Calculated properties

Zr2TiSi2 (P4/mbm, tetragonal)
functional: PET-OMAD-S (machine-learned potential)
incompressibility: 129 GPa

Nb6MnMg (Pm-3, cubic), cell parameters taken from Nb6MnAl
functional: DFT-r2SCAN
incompressibility: 184 GPa